First-principles data

We ran hybrid DFT (HSE06) on Rb2Na2SeTe in P4mm (on the lattice of K2Na2SeTe) and found that its theoretical smallest direct gap is 2.955 eV.
When AlInGa2As3Sb in Amm2 (+3% biaxial strain in the (001) plane) is calculated with hybrid DFT (HSE06), the theoretical smallest direct gap is 0.343 eV, the strain energy per atom is 14.32 meV/atom and the average in-plane stress (tensile positive) is 2.888 GPa.